Calculated properties

[DFT (r2SCAN)] BaMgMnN2 (P4/nmm, no. 129): mass density = 5.36 g/cc, energy relative to competing phases = 84 meV per atom, cohesive energy = 4.02 eV atom⁻¹